methyl-terminated amorphous SiO$_2$ with residual OH (2.8 Si-CH$_3$ and 1.4 OH per nm²), a model of SiOCH, reaction C3H9Si* + HNMe2 → C5H15NSi + H* (HNMe2 = dimethylamine) at a full inhibitor layer of (dimethylamino)trimethylsilane (bound by SiMe3(NMe2) + H* → SiC3H9* + C2H7N; 0.7 per nm²), cell footprint 1.45 nm², gas pressure set to 10 Pa
functional: transition-state theory on r2SCAN+rVV10
remark: this method missed its lab check on layers' densities and losses; a higher saddle may lie on the way; one patch of a glass that a learned potential made; the slab may have a lower form
Arrhenius activation energy of the reaction from the adsorbed state (250 °C): 1.07 eV
log10 of the prefactor of the reaction from the adsorbed state in s⁻¹ (250 °C): 10.3
log10 of the rate constant of the reaction from the adsorbed state in s⁻¹ (250 °C): 0.0
log10 of the reverse rate constant in s⁻¹ (250 °C): 6.8
log10 of the reaction probability per collision (250 °C): -13.2

clean (100) surface of TiN, reaction Mo(cht)(CO)3 → Mo(cht)(CO)2* + CO* (and then CO leaves to the gas; Mo(cht)(CO)3 = tricarbonyl(cycloheptatriene)molybdenum) at a full inhibitor layer of ethanol (bound by EtOH → C2H5O* + ½ H2; 6.7 per nm²), less one molecule per cell,, cell footprint 1.78 nm², gas pressure set to 10 Pa
functional: transition-state theory on rev-vdW-DF2//r2SCAN+rVV10
remark: not checked against measurements; from a constrained structure, not a true saddle; with estimated vibrations
Arrhenius activation energy of the reaction from the adsorbed state (250 °C): 1.88 eV
log10 of the rate constant of the reaction from the adsorbed state in s⁻¹ (250 °C): -7.2
log10 of the reverse rate constant in s⁻¹ (250 °C): 6.2
log10 of the reaction probability per collision (250 °C): -21.2

amorphous HfO2 with 6.7 OH per nm², reaction O-H* + HfCp(NMe2)3 → O-Hf(C5H5)(NMe2)2* + HNMe2 (HfCp(NMe2)3 = (cyclopentadienyl)tris(dimethylamido)hafnium) at a full inhibitor layer of 1-hexyne (bound by BuCCH + OH* → C6H9* + H2O; 5.0 per nm²), less one molecule per cell,, 1.19 nm² cell, gas at 10 Pa
functional: transition-state theory on ωB97M-V//r2SCAN+rVV10
remark: not checked against measurements; from a constrained structure, not a true saddle; one patch of a glass that a learned potential made; with estimated vibrations
Arrhenius activation energy of the reaction from the adsorbed state (250 °C): 3.23 eV
log10 of the rate constant of the reaction from the adsorbed state in s⁻¹ (250 °C): -23.0
log10 of the reaction probability per collision (250 °C): -33.0